Task: estimate the PBE0-D3(BJ)/SMD//B3LYP-D4 result for Si-N bond scission by aqueous HCl in Si(NH$_{2}$)$_{3}$-NH$_{2}$ (a model cluster for Si3N4) (1 M pre-complexed etchant, +3 explicit H2O, direct reaction, no adduct formed) (remark: this method missed its lab check).
Answer: G$_{rel}$ of the product complex (25 °C, reference: infinitely separated reactants) -61.5 kJ/mol

Q: What does HISS give for a Si vacancy with added 4 H near the interface of Si2N2O on Si(001) (3.5 Å into the Si from interface 1) (remark: one site in one model; a broken-symmetry spin state; not checked against measurements)?
A: The passivation energy gain relative to 4 free H atoms (positive = bound), for charge 0 both with and without the added atoms is 13.30 eV, the energy to remove 4 H atoms to the free-atom limit, Fermi level at the top of the Si valence band is 13.16 eV and the energy released on binding 4 free H atoms, E$_{F}$ at mid-gap of Si is 13.30 eV.

Q: What does rev-vdW-DF2 give for a bilayer of GaSe-type GaInTe2 (Te-Ga-In-Te from the bottom) sliding from AbbA BccB to AbbA CaaC stacking (stacking sequence read from the bottom up, capital letters denote anions) (remark: not checked against measurements; sensitive to the choice of valence shells)?
A: The interlayer binding energy (in AbbA BccB stacking) is 15.89 meV/Å², the sliding barrier (out of AbbA BccB stacking) is 25.16 meV per unit cell, the sliding barrier per area (out of AbbA BccB stacking) is 1.643 meV/Å², the sliding barrier (out of AbbA CaaC stacking) is 19.56 meV per unit cell and the peak interlayer shear stress (out of AbbA BccB stacking) is 334 MPa.

Q: What does r²SCAN give for substitutional Ti on the Ni site at the Σ7(321)[$\bar{1}$11] symmetric tilt grain boundary in CsCl-type NiAl (solute concentration per unit boundary area: 3.26 nm⁻²)?
A: The closest Ti-Al approach is 2.51 Å, the closest Ti-Ni approach is 2.52 Å, the Bader charge on the titanium solute is 0.86 e and the extra boundary-normal displacement of the grains compared with the clean boundary (positive = expansion) is 0.18 Å.

Task: estimate the harmonic transition-state theory on r²SCAN+rVV10//rev-vdW-DF2 result for the reaction SiH3N(CH3)2* → N(CH3)2* + SiH3* on Si-terminated tetragonal WSi2(112) precovered with 14.5 Si per nm² (1.24 nm² cell) (remark: the same calculation in rev-vdW-DF2 missed its lab check on clean surfaces' barriers; the search may have missed a lower arrangement of the layer; may be too fast, as any rise to the separated fragments isn't counted).
Answer: 200 °C forward rate constant, log10(k/s⁻¹) 7.1, 300 °C forward rate constant, log10(k/s⁻¹) 8.1, 400 °C forward rate constant, log10(k/s⁻¹) 8.7 and log10 of the reactive sticking coefficient at 300 °C -0.1

Task: estimate the HSE06 ΔSCF on r²SCAN+rVV10 geometries result for a surface In atom (bonded to 5 O, and to Cl of the adsorbate; 1.7 Å below the adsorbate-free surface's top heavy atom; one of 2 alike) beside reacted SiMe3Cl (split into C3H9Si (on O) and Cl (on In)) on hydroxylated bixbyite In$_{2}$O$_{3}$(111) surface with 3.4 bridging OH groups per nm² (0.56 nm⁻² coverage) (remark: its lab check passed, but had no case like this; its calibration, in a metal, may not carry over; other products may be lower).
Answer: In 3d5/2 binding energy (referenced to the vacuum level of the adsorbate-free surface, calibrated to one measured line) 448.68 eV

Task: estimate the r²SCAN result for an O atom (bonded to 3 In and 1 Ga; 3.35 Å from the defect) at interstitial H (charge +1; as a hydroxyl; nearest metals In at 2.5 Å, In at 2.6 Å, In at 2.8 Å, Ga at 2.8 Å and In at 3.1 Å) in a-InGaO (In:Ga = 2:1) (remark: not checked against measurements; a learned potential made the glass; without the cell's charged background, about 0.2 eV higher per unit of positive charge; with the core hole its sign may differ).
Answer: initial-state O 1s core-level shift (CLS) from the mean O binding energy in the defect-free film 0.13 eV and initial-state O 1s core-level shift (CLS) from the same atom's binding energy in the pristine structure 0.09 eV

Task: estimate the harmonic transition-state theory on optB88-vdW//rev-vdW-DF2 result for the loss of one H atom from adsorbed CH$_{3}$OH to the Ru(0001) surface, leaving CH$_{2}$OH* and H*, at a fluorine precoverage of 11.8 atoms per nm² (in-plane cell area 1.02 nm²) (remark: the same calculation in rev-vdW-DF2 missed its lab check on clean surfaces' barriers; the barrier may be too high, as the path starts above the reactants' lowest state).
Answer: 200 °C forward rate constant, log10(k/s⁻¹) -3.2, 300 °C forward rate constant, log10(k/s⁻¹) -0.5 and 400 °C forward rate constant, log10(k/s⁻¹) 1.4

Task: estimate the HSE06-D3(BJ)//r²SCAN+rVV10 result for the reaction PCl3(g) → PCl2* + Cl* (dissociative adsorption) at the two atoms of one dimer (bare Si and bare Si) on otherwise H-covered Si(001)-2×1 (2.36 nm² cell) (remark: not checked against measurements).
Answer: adsorption energy prior to reaction (negative values indicate binding) -1.18 eV and final-state energy referenced to the separated reactants -3.38 eV

Task: estimate the r²SCAN result for silver substituting for bismuth in Aurivillius-phase strontium bismuth tantalate in Cmc2$_{1}$, No. 36.
Answer: net atomic charge of Ag from Bader analysis, defect charge state +3 1.20 e, net atomic charge of Ag from Bader analysis, defect charge state +2 1.18 e, net atomic charge of Ag from Bader analysis, defect charge state 0 1.21 e and net atomic charge of Ag from Bader analysis, defect charge state -2 0.71 e

Task: estimate the r²SCAN+rVV10 result for a neutral As atom on N's site in clean (11$\bar{2}$0) AlN (in-plane supercell area of 1.07 nm²) (remark: this method missed its lab check).
Answer: E$_{seg}$(5→1), negative when segregation is favoured -4.43 eV, segregation energy from the fifth atomic layer to the second atomic layer (negative if favourable) -0.74 eV, third-layer segregation energy relative to the fifth layer, negative if favourable -0.44 eV and segregation energy from the fifth atomic layer to the fourth atomic layer (negative if favourable) -0.05 eV

Task: estimate the HSE06 result for interstitial H near the interface of SiO2 on Si(001) (model 2) (3.9 Å into the amorphous SiO2 from interface 1, bonded to 1 H at charge +1, bonded to 1 H at charge -1) (remark: one site in one model; its rebonding leaves an atom further out short of a bond; the defect moves or rebonds away from this site; this method missed its lab check).
Answer: isotropic Si-29 hyperfine coupling constant of the atom with the largest spin density, charge state 0 -232.9 MHz

Task: estimate the HSE06 on r²SCAN geometries result for a Ga atom (bonded to 4 O; 3.63 Å from the defect) at interstitial H (charge -1; as H on metal; nearest metals Zn at 1.7 Å, In at 2.0 Å, In at 2.8 Å, Zn at 3.1 Å and Ga at 3.4 Å) in amorphous 1:1:2 indium-gallium-zinc oxide (remark: such values missed their lab check; a learned potential made the glass; usually not the lowest form at this charge).
Answer: ⁷¹Ga C_Q 18.3 MHz

Q: What does HSE06 give for bismuth substituting for selenium in ordered ZnSe$_{0.25}$S$_{0.75}$ in P$\bar{4}$3m, No. 215 (alloy with an ordered atomic arrangement) (remark: this charge state isn't settled)?
A: The minimum Bi–S interatomic distance in charge state +5 is 2.54 Å, the off-center distance of the Bi dopant, charge state +5 is 1.85 Å, the minimum Bi–Zn interatomic distance in charge state +2 is 2.86 Å, the off-center distance of the Bi dopant, charge state +2 is 0.02 Å, the minimum Bi–Zn interatomic distance in charge state +1 is 2.65 Å and the off-center distance of the Bi dopant, charge state +1 is 0.07 Å.

Task: estimate the RPBE on rescaled rev-vdW-DF2 geometries result for Si-terminated C49-TiSi$_{2}$(021) with one Ti atom 4.2 Å below the surface replaced by Zn (lattice parameters a < c < b) (remark: the same calculation in rev-vdW-DF2 missed its lab check on pure metals; the real surface would probably be partly covered by its own adatoms).
Answer: Zn_Ti defect formation energy with chemical potentials from solid Zn and solid Ti 3.88 eV

Q: What does HSE06 ΔSCF on r²SCAN+rVV10 geometries give for a C atom (bonded to H and 2 C, and to Ge of the surface) of intact adsorbed pyrrole on clean Ge(100)-p(2×2) with buckled dimers (0.78 nm⁻² coverage) (remark: not checked against measurements)?
A: The core-level C 1s binding-energy shift (relative to C bonded to H and 2 C in gaseous pyrrole) is -0.07 eV.

Task: estimate the LAK ΔSCF on r²SCAN geometries result for a metal with a share of the trapped electrons at an O vacancy holding one H (charge -1; with two electrons trapped on metals) in a-InGaO (In:Ga = 1:1) (remark: not checked against measurements; a learned potential made the glass; some sites may ionize in a larger cell; some sites aren't minima in HSE06; some sites include a lasting rearrangement of the glass; most sites are probably less stable than at charge +1).
Answer: 1σ spread of the Ga 2p core-level binding-energy shift over 24 sites where that atom is Ga 0.32 eV and 1σ spread of the In 3d core-level binding-energy shift over 36 sites where that atom is In 0.29 eV

Task: estimate the HSE06 on r²SCAN geometries result for a Ga atom (neighbours O at 1.82, 1.86 and 1.87 Å; H at 1.55 Å; nearest metal Ga at 3.03 Å; 1.55 Å from the defect) at an O vacancy holding two H (charge 0; as two H on metals; the missing O was bonded to 2 In and 2 Ga; nearest metals Ga at 1.8 Å, In at 2.3 Å, Ga at 2.5 Å, In at 2.6 Å and Ga at 3.5 Å) in a-InGaO (In:Ga = 3:1) (remark: such values missed their lab check; a learned potential made the glass; the sign means little, as η is near 1).
Answer: ⁷¹Ga C_Q 20.5 MHz and quadrupolar asymmetry 0.91

Task: estimate the rev-vdW-DF2 result for the W_3 cluster on α-cristobalite SiO$_{2}$(101) (2.4 OSiMe3/nm², 2.4 OH/nm²) (most favorable adsorption geometry found, cluster unreacted with the surface) (remark: the same calculation in r2SCAN+rVV10 missed its lab check; may include a change of the surface itself; an atom lies within the surface; rests on an intact structure that is metastable against reacting with the surface).
Answer: −E$_{form}$ per atom of the adsorbed cluster, relative to isolated adatoms (positive = stable) 3.55 eV, adatom detachment energy (one atom, final state an isolated adatom) 5.14 eV, formation energy per atom with respect to bulk metal 4.70 eV and E$_{b}$/n relative to isolated gas-phase atoms (positive = bound) 4.03 eV

Task: estimate the r²SCAN result for Ar at a vacancy trap site in tantalum in Im$\bar{3}$m, No. 229 (Ar atmosphere, P = 1 bar, vacancy fraction at its equilibrium value, no compounds assumed to form) (remark: not checked against measurements).
Answer: log₁₀ c$_{eq}$ (dissolved Ar atoms per host atom, T = 100 °C) -104.2, log₁₀ c$_{eq}$ (dissolved Ar atoms per host atom, T = 400 °C) -60.2 and log₁₀ c$_{eq}$ (dissolved Ar atoms per host atom, T = 800 °C) -39.8

Task: estimate the ωB97X-D3(BJ) result for the gas-phase reaction AlCl3 + CH3SH → Al(CH3S)Cl2 + HCl.
Answer: reacting Al-Cl bond length in reactant 1 2.07 Å, first-reactant Mayer bond order for the Al–Cl bond that undergoes reaction 1.27, Hirshfeld stockholder charge of the first reactant's aluminum atom 0.54 e, length of the hydrogen–sulfur bond that reacts in the second reactant 1.34 Å and Mayer bond order of the reacting H-S bond in the second reactant 0.98

Q: What does optB86b-vdW on r²SCAN geometries give for palladium diffusion by exchange with a vacancy in tantalum nitride in P$\bar{6}$m2, No. 187 (on the N sublattice, in a pair with one N vacancy) (remark: not checked against measurements; the host rearranges differently round the pair and the lone vacancy)?
A: The solute–vacancy binding enthalpy at 0 K (positive when the pair is bound) is 0.89 eV.

Q: What does r²SCAN+rVV10 give for boron nitride in P6$_{3}$/mmc, No. 194 (hexagonal layered structure, (0001) plane sheared in [1$\bar{1}$00], with the other stresses fully relaxed)?
A: The ε$_{⊥}$ (normal to the slip plane) at shear strain γ = 1.4% is 0.0 %, the ε$_{⊥}$ (normal to the slip plane) at shear strain γ = 3.5% is 0.1 %, the ε$_{⊥}$ (normal to the slip plane) at shear strain γ = 5.2% is 0.2 %, the ε$_{⊥}$ (normal to the slip plane) at shear strain γ = 6.1% is 0.3 %, the ε$_{⊥}$ (normal to the slip plane) at shear strain γ = 7% is 0.4 % and the ε$_{⊥}$ (normal to the slip plane) at shear strain γ = 8.2% is 0.5 %.

Q: What does HSE06 give for nitrogen substituting for oxygen in tetragonal rutile tin dioxide (net magnetization 1 μB (q = 0), 0 μB (q = -1))?
A: The ΔQ (0/-1) is 2.40 amu^½ Å and the maximum ionic displacement between the 0 and -1 charge states is 0.12 Å.

Task: estimate the ωB97M-V/SMD//B3LYP-D4 result for the first intermediate of hydrolysis of the Si-Ge bond of the SiGe cluster model Si(GeH$_{3}$)(OH)$_{2}$-GeH$_{3}$ in water (4 further explicit waters, in pure water, associative path; at this point: adduct).
Answer: Wiberg bond index of the Si–Ge bond to the leaving group 0.76, q$_{IAO}$(central Si) 1.25 e and IAO charge on the leaving Ge 0.00 e

Q: What does PBEsol on rescaled r²SCAN geometries give for a free-standing 0.6 nm diameter [110] nanowire of HfN in Fm-3m (8 atoms per repeat, as Hf4N4)?
A: The maximum atomic magnetic moment is 0.46 Bohr magnetons, the lowest site magnetic moment (largest moment taken as positive) is -0.39 Bohr magnetons and the signed sum of atomic magnetic moments in the 8-atom cell is 0.47 Bohr magnetons.

Q: What does optB88-vdW//rev-vdW-DF2 give for the reaction SiI3OCH(CH3)2* → CH3CH(CH3)O* + SiI3* on Si/Ti-terminated Ti5Si3(0001) (remark: the same calculation in rev-vdW-DF2 missed its lab check; the program warned about an electronic state; an adsorbate has partly split; it probably has a faster way to split; further bonds break past the saddle)?
A: The barrier height from the adsorbed reactant to the transition state is 0.53 eV.

Task: estimate the RPBE//rev-vdW-DF2 result for the reaction HCOOH* → CHOH* + O* on Mo(110) precovered with 2.3 acac per nm² (1.75 nm² cell, acac: acetylacetonate) (remark: the layer has a lower arrangement that the search missed; the clean surface's cell may differ in width; the top lies below the separated reactants or products).
Answer: transition-state energy relative to that on the clean surface, both referenced to the gas phase 0.39 eV

Task: estimate the RPBE on r²SCAN geometries result for interstitial platinum diffusion in divanadium nitride in P$\bar{3}$1m, No. 162 (remark: not checked against measurements).
Answer: migration energy in the (001) plane 2.59 eV, barrier to long-range 3D migration 2.88 eV and transition-state solution energy of Pt, highest saddle, vs. elemental bulk Pt 7.10 eV

Task: estimate the r²SCAN+rVV10 result for Ag(111) slab, initially bare, with Br surface coverage of 6.9 atoms per square nanometre (surface area of 0.86 nm² per cell) (remark: a rebuilt layer, which a real surface needn't reach; this method missed its lab check on level shifts).
Answer: WF 5.62 eV and Φ(modified) − Φ(unmodified) 1.11 eV

Q: What does ωB97M-V//ωB97X-D3(BJ) give for gaseous Ge(MeCp) (name: (methylcyclopentadienyl)germanium) (remark: not checked against measurements)?
A: The adiabatic ionisation energy is 4.82 eV.

Task: estimate the RPBE//r²SCAN+rVV10 result for the removal of one surface atom as GaH3(g) on H-adsorbed GaAs(110) (θ = 5.9 H/nm², initially adsorbate-free surface) (surface area of 1.35 nm² per cell) (remark: not checked against measurements; an upper bound).
Answer: removal energy of the most easily removed site found, with surface species providing any ligands 2.55 eV